{"compound": "InBN₂", "space_group": "P4̄m2, tetragonal", "system": "+1.5% biaxial strain in (110), no Poisson relaxation", "method": "TPSSh", "computed VBM–CBM gap [eV]": 1.28}